First-principles data

Q: What does DFT (r2SCAN) give for a neutral Sb-on-Al antisite in In3AlAs2Sb2 in Amm2 (32-atom cell, from the pure elements)?
A: The formation energy is 1.60 eV.

Q: What does DFT (r2SCAN) give for the (110) surface of VRuCoGa in #216 (6.2 Å thick film) (remark: doubtful)?
A: The magnetization M is 0.14 μ_B/atom.